First-principles data

Crystal & Symmetry & Functional & Rigidity modulus [GPa] & E-modulus [GPa] \\
\hline
β-SeTi$_2$ & - & r2SCAN & 75 & 191 \\
Mg$_2$N$_3$Nb & Cmc2$_1$, No. 36 & r2SCAN & 52 & 137 \\